Computed values

InAlGaN3 (Pmn21); HSE06; mass per unit volume: 5.735 g/cm3; average nearest-neighbor distance ⟨dNN⟩: 1.938 angstrom; lattice constant a: 3.248 angstrom; unit-cell parameter b: 9.879 angstrom; lattice parameter c: 4.576 angstrom; mean nearest-neighbour (NN) distance of gallium for a coordination number of 4: 1.973 angstrom
chromium tungsten osmium sulfide Cr5WOs2S8 (P1); r2SCAN; mass per unit volume: 7.872 g/cm3; average nearest-neighbor distance ⟨dNN⟩: 2.271 angstrom; lattice constant a: 6.119 angstrom; unit-cell parameter b: 6.145 angstrom; lattice parameter c: 6.215 angstrom; mean nearest-neighbour (NN) distance of tungsten for a coordination number of 5: 2.447 angstrom
Cd5S5SeZn (P2); HSE06; mass per unit volume: 4.796 g/cm3; average nearest-neighbor distance ⟨dNN⟩: 2.482 angstrom; lattice constant a: 5.849 angstrom; unit-cell parameter b: 5.849 angstrom; lattice parameter c: 9.245 angstrom; β (conventional cell): 108.4 deg
ordered Hf2.5Zr3.5FeNi (C2); PBEsol; mass per unit volume: 9.867 g/cm3; average nearest-neighbor distance ⟨dNN⟩: 2.801 angstrom; lattice constant a: 6.368 angstrom; unit-cell parameter b: 14.61 angstrom; lattice parameter c: 6.366 angstrom; β (conventional cell): 90.00 deg